Simulation summary

formula & case & method & remark & result \\
\hline
5L WS$_{2}$ (AbA CaC AcA CaC AbA) & sites lettered from the bottom, anions in capitals & DFT (LDA) & not checked against measurements & lattice constant (fixed at the lone layer's) 3.131 Å; electrostatic potential step (vacuum above minus below) 0.0 mV; out-of-plane 2D polarization (positive upward) 0.000 pC/m \\
5-layer stack of BN in Ab Ca Bc Ca Ac stacking & sites lettered from the bottom, anions in capitals & r2SCAN+rVV10 & - & lattice constant (fixed at the lone layer's) 2.498 Å \\
WSe$_{2}$ multilayer made of 4 monolayers ordered AbA, BaB, AcA, CaC from bottom to top & sites lettered from the bottom, anions in capitals & DFT (LDA) & not checked against measurements & lattice constant (fixed at the lone layer's) 3.252 Å; electrostatic potential step (vacuum above minus below) -65.1 mV; out-of-plane 2D polarization (positive upward) -0.576 pC/m \\